Calculated properties

crystal	symmetry	system	theory	transition-state energy for N2 dissociation (MLIP energies and geometries) [eV]	MLIP molecular adsorption energy of N2 (MLIP-relaxed structures) [eV]	MLIP energy of adjacent coadsorbed N2 fragments (MLIP-relaxed structures) [eV]
hexagonal ThRu6P4	P-6m2	(20-21) surface plane	PET-MAD	0.20	-1.14	-1.86